Simulation summary

We ran r2SCAN+rVV10 on the reaction Sn-O + HCl → Sn-Cl + H-O of one molecule with one Sn-O bond in non-crystalline SnO<sub>2</sub> (for one 2.07 Å Sn–O linkage taken as typical, its attacked Sn starting with 5 bonds to O and its outgoing O with 3 to Sn at 113° and 128° to the linkage, once the molecule has reacted) (remark: a learned potential made the glass; other bonds change too; the molecule falls apart with no barrier; the attacked bond doesn't fully break) and found that its atoms-in-molecules (AIM) charge on the Sn undergoing attack is 2.45 e, its Bader charge of the leaving oxygen is -1.32 e, its partial charge (Bader) on the molecule's Cl is -0.58 e and its Bader charge of the transferred hydrogen is 0.65 e.